DFT results

Compound, Space group, System, Theory, Remark, Surface energy [J/m²], experiment
tantalum(V) oxide (110) surface, "Cmmm, #65", film 7.4 angstroms in thickness, optB88-vdW, doubtful: it includes the strain energy of another functional's geometry, 0.80, -
S1 Se1 Sn2 (100) surface, "Pmn2₁, #31", film 4.1 angstroms in thickness, PBE, -, 0.19, -
wurtzite cadmium monoxide (10-10) surface, "P6₃mc, #186", film 12.6 angstroms in thickness, r2SCAN, -, 0.90, "CdO (Fm-3m): mean surface energy = 0.5 J/m² (rough surface enthalpy from heat of dissolution of powder, heat of solution calorimetry)"
HfSiO4, I41/amd, "(110) surface, 9.3 Å film", PBE, doubtful: it includes the strain energy of another functional's geometry, 1.18, -
WMoN2, P3m1, "(11-20) surface, 7.3 Å film", r2SCAN, -, 1.37, -
NiCu3, R-3m, "(11-20) surface, 7.4 Å film", r2SCAN, doubtful: it includes the strain energy of another functional's geometry, 2.10, -
Mo1 Ni1 P2 (10-10) surface, "P6₃/mmc, #194", film 5.8 angstroms in thickness, r2SCAN, doubtful: it includes the strain energy of another functional's geometry, 1.80, -
magnesium metagermanate (001) surface, "C2/m, #12", film 6.2 angstroms in thickness, PBEsol, -, 0.63, -